Computed values

- NaInH₄ (I4₁/a, No. 88): DFT-r2SCAN average volume per atom 13.3 Å³/atom
- RbBe₂F₅ (P321, No. 150): DFT-r2SCAN ΔEf -3.42 eV atom⁻¹
- Mg₂RhSn (F-43m, No. 216): DFT-PBEsol average volume per atom 17.3 Å³/atom
- Ba₂PN₃ (Cmcm, No. 63): DFT-r2SCAN average volume per atom 17.3 Å³/atom